Calculated properties

Formula & Space group & Case & Theory & Remark & Result & experimental value \\
\hline
ZrSn$_2$ & I4/mcm, No. 140 & - & DFT (LDA) & - & theoretical E$_g$ 0.00 eV & - \\
wurtzite MgTe & P63mc & -0.75% biaxial strain in the (0001) plane & DFT-r2SCAN & - & lattice constant a 4.539 Å; c-axis lattice parameter 7.495 Å; volumetric mass density 3.773 g cm⁻³; average nearest-neighbor distance 2.786 Å; min. Te–1NN distance 2.786 Å; longest Te bond length in the first coordination shell 2.800 Å & unstrained MgTe (wurtzite, P63mc): a = 4.53, c = 7.38 Å, density = 3.86 g/cm³ (calculated (X-ray) density) \\
Hf$_3$Te$_2$ & I4/mmm, No. 139 & uniaxially strained by +1.5% along [100] & r2SCAN+D3(BJ) & - & cell volume per atom 24.8 Å³ per atom & - \\
YTi$_2$Ir$_2$ & Fmmm, No. 69 & - & DFT-r2SCAN & - & electronic DOS in a window of about ±0.4 eV centered on the Fermi energy 0.854 states/eV per atom & - \\
Cd$_6$S$_2$Te$_3$Se & P1, No. 1 & - & DFT-PBEsol & - & cell volume per atom 29.7 Å³ per atom & - \\
Zn$_3$In$_2$O$_6$ & R3m, No. 160 & - & DFT-r2SCAN & - & lowest optical phonon frequency at Γ (imaginary shown as negative) 54.05 1/cm & - \\
MoTi$_3$C$_2$Si$_2$ & Pmm2, No. 25 & - & DFT-HSE06 & - & theoretical E$_g$ 0.00 eV & - \\
ScAsTe & P4/nmm & - & MACE-MPA-0 (machine-learned potential) & - & lowest optical phonon frequency at Γ (imaginary shown as negative) -27.28 1/cm & - \\
MoRu$_4$Co & R3, No. 146 & -0.8% (0001) biaxial strain & DFT-r2SCAN & without LO-TO splitting & top zone-centre optical mode 243 1/cm & - \\
MgGa$_2$S$_3$Se & P1, No. 1 & - & DFT-HSE06 & - & ΔH$_f$ -1.01 eV/atom & - \\
AuIn$_3$As$_2$Te$_2$ & P$\bar{4}$m2, No. 115 & - & DFT-PBEsol & - & lowest optical phonon frequency at Γ (imaginary shown as negative) 19.46 1/cm & - \\
YNiB$_2$ & Amm2, No. 38 & under an applied pressure of 2 GPa & r2SCAN+rVV10+SOC & - & cell volume per atom 13.3 Å³ per atom & - \\